{"compound": "reactant complex of the gas-phase protolysis Ta(N(CH3)2)5 + N2H4 → Ta(N(CH3)2)4(NH2NH) + HN(CH3)2", "system": "singlet spin state", "method": "ωB97X-D3(BJ)", "r(Ta–N) of the scissile bond [Å]": 2.07, "MBO(Ta–N) for the bond broken during the reaction": 1.01, "r(H–N) of the scissile bond [Å]": 1.01, "MBO(H–N) for the bond broken during the reaction": 0.97, "distance between the Ta and N atoms that become bonded in the reaction [Å]": 2.45, "Mayer bond order of the Ta–N bond formed in the reaction": 0.40}
{"compound": "gas-phase reaction Ta(NH2)2I3 + NH3 → Ta(NH2)3I2 + HI", "method": "ωB97X-D3(BJ)", "newly formed Ta–N bond distance in product 1 [Å]": 1.99, "Mayer bond index for the Ta-N bond formed in the first product": 1.23, "Hirshfeld charge of Ta in the first product [e]": 0.64, "r(H–I) for the bond formed in the second product [Å]": 1.61, "Mayer bond order of the new H-I bond in the second product": 0.99}